{"compound": "LiNi2P2", "space_group": "I4/mmm", "system": "+1.5% (001) biaxial strain", "method": "DFT (PBEsol)", "calculated band gap [eV]": 0.0}
{"compound": "rock-salt SrO", "space_group": "Fm-3m", "system": "+2.4% biaxial strain in the (110) plane, other dimensions held", "method": "r2SCAN meta-GGA", "energy relative to the unstrained cell [meV/atom]": 12.68, "mean in-plane stress, positive in tension [GPa]": 4.865}
{"compound": "MnFe2Pt3", "space_group": "P2/m", "method": "DFT (PBEsol)", "remark": "not the ground state", "bulk modulus [GPa]": 207}
{"compound": "chalcostibite copper antimony disulfide", "system": "uniaxially strained by +3.6% along [100]", "method": "DFT (PBEsol)", "energy relative to the unstrained cell [meV/atom]": 7.518, "uniaxial stress, positive in tension [GPa]": 3.305}
{"compound": "MgZnS2", "space_group": "Pna2_1", "system": "+0.5% (001) biaxial strain", "method": "r2SCAN meta-GGA", "lowest optical phonon at the zone centre (negative if imaginary) [cm⁻¹]": 75.80, "mean electronic relative permittivity": 4.483, "long-wavelength refractive index (mean over directions)": 2.117}
{"compound": "Mg2LaZn4", "space_group": "I4/mmm", "method": "HSEsol+SOC", "density of states within about 0.2 eV of the Fermi level [states/eV per atom]": 0.338}
{"compound": "Ba2AgAuO4", "space_group": "C2/m", "method": "DFT-LDA", "calculated band gap [eV]": 0.6}
{"compound": "Cd6Se3STe2", "space_group": "C2", "method": "HSE06 hybrid DFT", "highest zone-centre vibration of the computed cell [cm⁻¹]": 249.4, "energy of mixing from Cd3Se2Te and Cd3S2Te in the I-4m2 structure [meV/atom]": 1.199}
{"compound": "In2Ga6Se7S", "space_group": "P3m1", "system": "+0.5% (0001) biaxial strain", "method": "r2SCAN+D3(BJ)", "calculated smallest direct gap [eV]": 1.086}
{"compound": "As2O2Se", "space_group": "I4/mmm", "method": "DFT (PBEsol)", "energy of formation [eV/atom]": -0.6}
{"compound": "Ba2Rh2Si3Ge3", "space_group": "C2", "system": "uniaxially strained by -0.75% along [001]", "method": "r2SCAN meta-GGA", "lowest optical phonon at the zone centre (negative if imaginary) [cm⁻¹]": 80.00}
{"compound": "Cd3HgTe4", "space_group": "R3m", "system": "P = 1 GPa", "method": "Stillinger-Weber (force field)", "volume [Å³/atom]": 33}